Simulation summary

According to rev-vdW-DF2, a (101)-oriented Ir2 Mo1 surface (I4₁/amd) (7.6 Å thin film) (remark: doubtful: it includes the strain energy of another functional's geometry) has a surface energy per unit area of 3.67 J/m^2.
According to PBEsol+D3(BJ), a (10-10)-oriented Ca2 Mg1 S3 surface (P-3m1) (10.1 Å thin film) (remark: doubtful: it includes the strain energy of another functional's geometry) has a surface energy per unit area of 1.46 J/m^2.
According to LDA, a (110)-oriented Au4 Ba3 Cu2 surface (C2/m) (8.5 Å thin film) (remark: doubtful: it includes the strain energy of another functional's geometry) has a surface energy per unit area of 1.08 J/m^2.
At the HSE06 level, a (110)-oriented C1 N3 Nb2 Ti2 surface (P4/mmm) (8.6 Å thin film) (remark: doubtful: it includes the strain energy of another functional's geometry) shows a surface energy per unit area of 1.42 J/m^2.
According to LDA, a (110)-oriented Ga6 La2 Ni1 surface (Fm-3m) (12.5 Å thin film) (remark: doubtful: it includes the strain energy of another functional's geometry) has a surface energy per unit area of 1.25 J/m^2.
According to SCAN+rVV10, a (001)-oriented As1 Ir1 Te1 surface (P2₁/c) (12.4 Å thin film) (remark: doubtful: it includes the strain energy of another functional's geometry) has a surface energy per unit area of 1.19 J/m^2.
According to HSE06, a (110)-oriented As1 Ba2 Bi1 Cd1 surface (Cmc2₁) (4.6 Å thin film) has a surface energy per unit area of 0.47 J/m^2.
According to PBEsol, the (101) surface of TiCuSn4 (P4/mcc) (6.3 Å film) has a surface energy per unit area of 0.79 J/m^2.
At the r2SCAN level, the (110) surface of Sr2Sn3O8 (C2/m) (11.1 Å film) shows a surface energy per unit area of 1.08 J/m^2.
At the HSE06 level, a (110)-oriented Ag1 Au1 Mg2 surface (Fm-3m) (18.5 Å thin film) (remark: doubtful: it includes the strain energy of another functional's geometry) shows a surface energy per unit area of 0.92 J/m^2.
According to HISS, a (100)-oriented Au1 Cu2 In4 surface (C2/m) (10.7 Å thin film) (remark: doubtful: it includes the strain energy of another functional's geometry) has a surface energy per unit area of 0.92 J/m^2.
At the r2SCAN+rVV10 level, a (010)-oriented double perovskite Ca₂FeOsO₆ surface (P2₁/c) (5.5 Å thin film) (remark: doubtful: it includes the strain energy of another functional's geometry) shows a surface energy per unit area of 1.60 J/m^2.